DFT results

When substitutional Cu on the Zn site (Cu_Zn) in TaRh2Zn (I4/mmm) (sublattice concentration 1/8) is calculated with DFT-r2SCAN, the substitution energy is 0.50 eV.